Calculated properties

compound, space group, case, method, result, experimental value
A-type Y₂O₃, -, uniaxially strained by -1% along [11-20], B3PW91, computed smallest direct gap 6.408 eV, unstrained Y2O3 (Ia-3): band gap = 5.6 eV (approximate)
Ge6 Mo1 Ti2, C222, -, LDA (VWN), computed band gap 0.00 eV, -